Computed values

DFT (PBEsol) predicts that LiCdAlTe3 (No. 8) has a mean bond length between the Li site and its 4 nearest neighbours of 2.710 Å.
rev-vdW-DF2 gives Li2Al2Se3Te (Pm) a mean bond length between the Li site and its 4 nearest neighbours of 2.707 Å.
hybrid DFT (HSE06) gives LiGaSTe (No. 9) a mean bond length between the Li site and its 4 nearest neighbours of 2.614 Å.